Simulation summary

| Formula | Case | Theory | Si-O distance at the transition state (a bond that the reaction forms) [Å] | H-O distance at the transition state (a bond that the reaction forms) [Å] | Si-H distance at the transition state (a bond that the reaction breaks) [Å] | Lower bound on the transition state's imaginary frequency [cm-1] |
|---|---|---|---|---|---|---|
| SiO2(101) surface (α-cristobalite) bearing 4.9 OH/nm² as single silanols | reaction O-SiH2I* + O3 → O-SiHI(OOOH)* (oxidant's insertion; following O-H* + SiH2I2 → O-SiH2I* + HI; the grafted Si is bonded to one O of the surface), A = 1.63 nm² per surface cell | r2SCAN+rVV10 | 3.86 | 1.36 | 1.64 | 733 |